DFT results

G0W0 from r2SCAN, with spin-orbit coupling where it matters, averaged at 300 K, over all directions predicts that YCuTeS in P3m1 (start: r²SCAN, carriers: both) has a mean effective mass of conduction electrons from one-shot GW of 0.79 m_e and an avg. mh* at the G0W0 level of 0.33 m_e.